compound	case	functional	shortest fluorine-ruthenium distance [angstrom]	Bader charge of the F solute [e]	expansion normal to the boundary relative to the clean boundary [angstrom]
F at the symmetric tilt GB in hcp Ru with boundary plane (20-21) and tilt axis [1-210]	substitutional (Ru replaced), solute loading 1.39 atoms per nm²	r2SCAN meta-GGA	2.11	-0.70	-0.02